DFT results

1. BaSrY4Cu2O10 (space group Pmc21): DFT-HSE06 sizes of the largest moments within atomic spheres (Cu) 0.71 μB
2. TbNi2Si2 (space group I4/mmm): DFT-r2SCAN mean Bader basin volume (Tb) 15.7 Å³, mean Bader basin volume (Ni) 13.8 Å³, mean Bader basin volume (Si) 15.4 Å³